electron-induced loss of a singly charged fluorine cation from gas-phase CH<sub>3</sub>CF<sub>2</sub>CH<sub>3</sub> leaving neutral CH<sub>3</sub>CFCH<sub>3</sub> and 2 free electrons, parent molecule: 2,2-difluoropropane by PBE0-D3(BJ)//ωB97X-D3(BJ) → reaction threshold energy from thermochemistry at 0 K 22.45 eV
the gas-phase dissociative ionization e⁻ + TiF → Ti + F⁺ + 2 e⁻ by CCSD(T)//ωB97X-D3(BJ) (remark: not checked against measurements; a ground state's spin is unsure) → reaction threshold energy from thermochemistry at 0 K 23.02 eV
dissociative electron ionisation of isolated WO<sub>2</sub>(NH<sub>2</sub>)<sub>2</sub> (products: WO<sub>2</sub>(NH<sub>2</sub>), NH<sub>2</sub>⁺, 2 e⁻) by B2GP-PLYP-D3(BJ)//ωB97X-D3(BJ) (remark: not checked against measurements) → reaction threshold energy from thermochemistry at 0 K 15.46 eV
electron-induced loss of a singly charged sulfur cation from gas-phase WS<sub>2</sub> leaving neutral WS and 2 free electrons by ωB97M-V//ωB97X-D3(BJ) (remark: not checked against measurements; a ground state's spin is unsure) → reaction threshold energy from thermochemistry at 0 K 15.38 eV
the gas-phase dissociative electron attachment e⁻ + CH2FCH=CH2 → CH2FCCH2⁻ (as loosely held pieces) + H, parent molecule: 3-fluoropropene by ωB97M-V//ωB97X-D3(BJ) (remark: not checked against measurements) → reaction threshold energy from thermochemistry at 0 K 2.48 eV
the gas-phase dissociative ionization e⁻ + MeSO3H → CH2SO2OH + H⁺ + 2 e⁻, parent molecule: methanesulfonic acid by ωB97M-V//ωB97X-D3(BJ) (remark: not checked against measurements) → reaction threshold energy from thermochemistry at 0 K 17.91 eV
gas-phase dissociative electron attachment e⁻ + SiCl2(OtBu) → SiCl(OtBu) + Cl⁻ by ωB97M-V//ωB97X-D3(BJ) (remark: not checked against measurements) → reaction threshold energy from thermochemistry at 0 K -0.97 eV
gas-phase EI fragmentation pathway ZrCl<sub>3</sub>(OCH<sub>2</sub>CF<sub>3</sub>) + e⁻ → [ZrCl<sub>3</sub>]⁺ + OCH<sub>2</sub>CF<sub>3</sub> + 2e⁻ by r²SCAN-D4//ωB97X-D3(BJ) (remark: not checked against measurements) → reaction threshold energy from thermochemistry at 0 K 12.61 eV
ion-pair production in the gas phase (e + SbS<sub>2</sub> → SbS⁺ + S⁻ + e) by PBE0-D3(BJ)//ωB97X-D3(BJ) (remark: not checked against measurements) → reaction threshold energy from thermochemistry at 0 K 8.30 eV
gas-phase DEA reaction e⁻ + CS → C⁻ + S by CCSD(T)//ωB97X-D3(BJ) (remark: not checked against measurements) → reaction threshold energy from thermochemistry at 0 K 6.00 eV
the gas-phase dissociative electron attachment e⁻ + CHF2Cl → CHF2 + Cl⁻ by ωB97M-V//ωB97X-D3(BJ) (remark: not checked against measurements) → reaction threshold energy from thermochemistry at 0 K 0.12 eV
dissociative electron ionisation of isolated CHF<sub>2</sub>OCH<sub>3</sub> (products: CHF<sub>2</sub>, rearranged OCH<sub>3</sub>⁺, 2 e⁻), parent molecule: difluoromethyl methyl ether by CCSD(T)//ωB97X-D3(BJ) → reaction threshold energy from thermochemistry at 0 K 11.49 eV
gas-phase dissociative ionization e⁻ + SiH3(tBu) → SiH3⁺ + tBu + 2 e⁻ by B2GP-PLYP-D3(BJ)//ωB97X-D3(BJ) (remark: not checked against measurements) → reaction threshold energy from thermochemistry at 0 K 11.31 eV
the gas-phase dissociative ionization e⁻ + SiCl2(SMe) → SiCl(SMe) + Cl⁺ + 2 e⁻ by B2GP-PLYP-D3(BJ)//ωB97X-D3(BJ) (remark: not checked against measurements) → reaction threshold energy from thermochemistry at 0 K 15.71 eV
dissociative electron ionisation of isolated Ir(OAc)<sub>2</sub> (products: Ir(OAc), rearranged OAc⁺, 2 e⁻) by B2GP-PLYP-D3(BJ)//ωB97X-D3(BJ) (remark: not checked against measurements; a ground state's spin is unsure) → reaction threshold energy from thermochemistry at 0 K 12.72 eV
electron-induced heterolysis Mo(OH)<sub>3</sub> → Mo(OH)<sub>2</sub>⁺ + OH⁻ in the gas phase by B2GP-PLYP-D3(BJ)//ωB97X-D3(BJ) (remark: not checked against measurements) → reaction threshold energy from thermochemistry at 0 K 9.69 eV